Simulation summary

θ-CuGa2 in P4/mmm, Ni(Cu), site fraction 1/8; r2SCAN meta-GGA (remark: doubtful: it includes the strain energy of another functional's geometry); ΔE_sub: -0.76 eV
Mn4Si3Ge in R3, As substituting for Si, 8.33% As; r2SCAN meta-GGA; electronic DOS in a window of about ±0.4 eV centered on the Fermi energy: 0.395 states/eV per atom; near-EF spin polarization: -28.19 %; M_tot per cell: 32.94 Bohr magnetons; largest atomic spin magnetic moment: 2.431 Bohr magnetons
ferroelectric LiTaO3 in R3c, Mg substituting for Li, 1 in 8; r2SCAN meta-GGA; ΔE_sub: 0.48 eV
hexagonal RbSrCO3F in P-6m2, (11-20) slab, t_film = 7.9 Å; r2SCAN meta-GGA; EA: 1.31 eV
Mn2CuAl in Pmmm, (110) surface, 4.3 Å film; DFT (PBEsol); magnetic moment: 1.67 μB/atom
MnCu in R-3m, (10-10) surface, 4.2 Å film; DFT (PBEsol) (remark: doubtful); average nearest-neighbor distance: 2.313 Å; separation of the film's two opposite outermost atomic planes: 3.497 Å; minimum interatomic distance: 2.191 Å
orthorhombic Si4CGe3 in Amm2, neutral F(i), 32-atom simulation cell; DFT-LDA; electronic DOS in a window of about ±0.4 eV centered on the Fermi energy: 0.169 states/eV per atom
wurtzite AlP in P63mc, (11-20) surface, 3.9 Å film; DFT-LDA; valence band maximum below the vacuum level: 6.15 eV
ScN, (001)-oriented film, ~11 Å thick, outermost Sc replaced by In; DFT (PBE); average nearest-neighbor distance: 2.248 Å; geometric thickness (center to center of the outermost atoms): 9.246 Å; nearest-neighbour separation between a substitutional atom and the host film: 2.255 Å
TiSiO4 in F-43m; r2SCAN meta-GGA (remark: doubtful); orientationally averaged effective hole mass (harmonic average): 1.651 m_0
tetragonal SnSi2CGe2 in I-4m2, (100) slab, t_film = 3.7 Å; DFT (PBE) (remark: doubtful: it includes the strain energy of another functional's geometry); E_surf: 0.46 J/m²
rhombohedral ordered In0.5Ga0.5S in R3m, two-dimensional crystal, 2-layer slab; PBEsol+D3; cleaving energy: 0.33 J/m²
tetragonal CoNiSi4 in P4/nmm, (100) slab, t_film = 3.8 Å; DFT (PBE); E_surf: 1.47 J/m²
monoclinic ordered Ga0.2Al0.8As in Cm; r2SCAN meta-GGA; minimum interatomic distance: 2.456 Å
ZnO, (10-10) film, about 11 Å thick, with Cd for the outermost Zn; DFT (PBEsol); EA: 4.74 eV
monoclinic Pd2Au3Ag in C2/m, (100) slab, t_film = 4.6 Å; DFT (PBEsol); electronic DOS in a window of about ±0.2 eV centered on the Fermi energy: 0.636 states/eV per atom
orthorhombic IrPtGeSi in Pmn2_1, (100) slab, t_film = 7.2 Å; r2SCAN meta-GGA; average nearest-neighbor distance: 2.373 Å; separation of the film's two opposite outermost atomic planes: 5.871 Å; minimum interatomic distance: 2.280 Å
cubic Nb in Im-3m, (001) slab, t_film = 11.6 Å; optB86b-vdW; electron work function: 3.79 eV; vs expt.: work function = 4.02 eV (bcc, single crystal, (001) face)
monoclinic ordered Ge0.8Si0.2 in C2/m, (100) slab, H-capped slab of thickness 5.8 Å; HSE06@PBE; valence band maximum below the vacuum level: 5.40 eV
orthorhombic Ti2HfCN2 in Imm2, neutral V(N) (site 1 of 2), 30-atom simulation cell; DFT (PBEsol); electronic DOS in a window of about ±0.4 eV centered on the Fermi energy: 0.336 states/eV per atom
Hf2ZrTiO8 in I-4, neutral Hf vacancy (4-fold site), 24-atom cell, from the pure elements; DFT (PBE) (remark: doubtful); E_form: 16.17 eV
trigonal TiTaAlC in P-3m1; PW91; electronic DOS in a window of about ±0.4 eV centered on the Fermi energy: 0.318 states/eV per atom
trigonal Cu3ZnPd2 in P-3m1; DFT (PBEsol); volume per atom: 12.8 Å^3/atom
monoclinic Ni2Ag3 in C2/m, (100) slab, t_film = 3.8 Å; DFT (PBEsol); average nearest-neighbor distance: 2.562 Å; separation of the film's two opposite outermost atomic planes: 3.224 Å; minimum interatomic distance: 2.475 Å
Hf3TiC4 in Cmmm, neutral Hf-on-Ti antisite, 32-atom cell, from the pure elements; BLYP (remark: doubtful: it includes the strain energy of another functional's geometry); E_form: -0.13 eV
monoclinic ZnS in Cm, neutral V(Zn) (site 1 of 5), 30-atom simulation cell; DFT (PBE); mean radial displacement of the defect's first coordination shell (positive outward): -0.035 Å; maximum host-atom displacement Δr_max: 0.077 Å
hexagonal Zr3Ti2Si3 in P6_3/mcm; LAK; electronic DOS in a window of about ±0.4 eV centered on the Fermi energy: 0.532 states/eV per atom
InGaAs2 in P3m1, neutral As-on-In antisite, 36-atom cell, from the pure elements; PBE+D4 (remark: doubtful: it includes the strain energy of another functional's geometry); E_form: 1.37 eV
MoFeP in Pnma, (001) surface, 13.3 Å film; DFT (PBEsol) (remark: doubtful); E_surf: 3.13 J/m²
orthorhombic Pb2ScTaO6 in Amm2, Sb(Pb), site fraction 1/6; SCAN (remark: doubtful: it includes the strain energy of another functional's geometry); ΔE_sub: 2.22 eV
Ga5PAs4 in Cm, neutral Ga vacancy (next to 2 As and 2 P), 30-atom cell; DFT (PBEsol); calculated maximum bandgap in the neighbourhood of the Fermi energy: 0.555 eV; calculated gap between the highest occupied and lowest unoccupied levels: 0.000 eV; vs expt.: undoped GaP0.2As0.8 (alloy, F-43m): band gap = 1.65 eV (300 K, direct, electroreflectance)
orthorhombic ordered Mg0.5Zn0.5O in Pmn2_1, (100) slab, t_film = 5.0 Å; PBE0@PBE; EA: 2.86 eV